DFT results

At the HSEsol level, a slab model of the (010) surface of Ga₃Al₂NP₄ (approximately 8 Å thick, indexed in the ordered unit cell, with Sb on the outermost P sites) shows an IP of 5.28 eV.
At the r2SCAN+rVV10 level, a neutral Ni-on-In antisite defect (Ni_In) in LiZrNiIn (F-43m) (supercell size: 32 atoms) shows a calculated largest eigenvalue gap in the neighborhood of the Fermi level of 0.295 eV and a calculated gap between the highest occupied and lowest unoccupied levels of 0.017 eV.
According to DFT-PBEsol, Ag substituting for Au (site 2 of 3) in YPd4Au3 (Pmma) (1 in 12) has an energy of substitution of 0.34 eV.
At the DFT-r2SCAN level, a neutral Ga self-interstitial (Gaᵢ) in In₄Ga₄P₃As₅ (P3m1) (supercell size: 48 atoms) shows a largest displacement magnitude among host-lattice atoms of 0.132 Å.
According to BEEF-vdW, Ba2LaHfO6 (C2/m) has a density of states within about 0.4 eV of the Fermi energy of 0.950 states/eV per atom.
At the r2SCAN+SOC level, a Cd substitutional on Ga (Cd_Ga) in Zn₂Ga (I4/mmm) (1/9 substitution) shows a density of states within about 0.4 eV of the Fermi energy of 0.227 states/eV per atom.
According to DFT-PBEsol, the (110) facet of TaMo₃ (Fm-3m) (slab thickness = 6.7 Å) has a density of states within about 0.2 eV of the Fermi energy of 1.081 states/eV per atom.
According to PET-MAD-S 1.6 (machine-learned potential), a neutral Ge vacancy (V_Ge) (site 3 of 7) in SnGe₁₁ (Pmm2) (supercell size: 24 atoms, chemical potential limit: Ge-rich) has a defect formation enthalpy ΔH_f of 1.96 eV.
According to DFT-r2SCAN, a neutral Zn-on-Mg antisite defect (Zn_Mg) in MgLaZn₂In (I-4m2) (supercell size: 25 atoms) has an average outward displacement of the defect's nearest neighbors of -0.122 Å and a largest displacement magnitude among host-lattice atoms of 0.122 Å.
According to DFT-r2SCAN, ScHf₂Pt₂ (P4/mbm) has an a-axis lattice constant of 7.570 Å and a unit-cell parameter c of 3.401 Å.
According to DFT-PBEsol, the (001) facet of PdHg (P2₁3) (slab thickness = 13.0 Å) has a surface energy σ of 0.83 J m⁻².
According to optB88-vdW, the (100) facet of LaPtInGa₂ (P4/nmm) (slab thickness = 6.6 Å) has an E_vac − E_F of 4.13 eV.